We ran LDA on MnPt₄Zn in P4/mmm (remark: not the ground state) and found that its density of states within about 0.2 eV of the Fermi level is 0.933 states/eV per atom, its spin polarisation near the Fermi level is 28.97 % and its largest spin moment on one atom is 3.218 μB.
We ran optB88-vdW on Ba₃Ag₂Bi₄ in C2/m (with the lattice vectors of Ba₃Ag₂Sb₄) (remark: doubtful: a control may not isolate what it is meant to, or may not be quite as described) and found that its density of states within about 0.2 eV of the Fermi level is 0.214 states/eV per atom.
When LaMn2 in Fd-3m is calculated with vdW-DF (remark: not the ground state), the density of states within about 0.2 eV of the Fermi level is 1.581 states/eV per atom, the spin polarisation near the Fermi level is -67.06 %, the shear modulus (Hill average) is 16.77 GPa, the Young's modulus (Hill average) is 43.47 GPa, the elastic constant C11 is 59.37 GPa and the elastic constant C12 is 23.66 GPa.
When Sc₂NiAl₄Ge₂ in I4/mmm is calculated with WC, the density of states within about 0.2 eV of the Fermi level is 0.355 states/eV per atom.
When MoFe₃ in Cmcm is calculated with HLE17 (remark: doubtful), the density of states within about 0.2 eV of the Fermi level is 0.933 states/eV per atom, the spin polarisation near the Fermi level is 23.62 % and the largest spin moment on one atom is 2.678 μB.
When Ti₄AlC₂Te in P6̄m2 (with the lattice vectors of Ti₄AlC₂Se) is calculated with r2SCAN, the density of states within about 0.2 eV of the Fermi level is 0.277 states/eV per atom.
We ran LDA on CsCl-type RuGa ((001)-plane biaxial strain: +0.75%) and found that its density of states within about 0.2 eV of the Fermi level is 0.901 states/eV per atom and its mean Fermi velocity is 4.825 10⁵ m/s.
When Ga₄N₃P in R3m (8 GPa) is calculated with SCAN, the density of states within about 0.2 eV of the Fermi level is 0.048 states/eV per atom.